| Crystal | Symmetry | Case | Functional | Result |
|---|---|---|---|---|
| Ti3GaN | P4/mbm | (100) surface, 11.3 Å film | DFT-LDA | DOS near EF (about ±0.2 eV) 0.990 states/eV per atom |
| Cs2Hg3I8 | Cm | neutral I vacancy (site 2 of 5), 26-atom cell | TASK | calculated gap between the highest occupied and lowest unoccupied levels 1.069 eV |
| MoV2Ge2 | P4/mbm | - | r2SCAN meta-GGA | elastic constant C33 259.3 GPa; elastic constant C44 116.1 GPa; Poisson's ratio (Voigt–Reuss–Hill average) 0.288; polycrystalline longitudinal sound velocity 6.338 km/s; S-wave velocity of the polycrystalline material 3.460 km/s; Debye temperature from elastic wave velocities 472.7 K |
| In5AlP4As2 | P-4m2 | Ga substituting for In (next to 4 As), 1 in 20 | r2SCAN meta-GGA | substitutional energy -0.13 eV |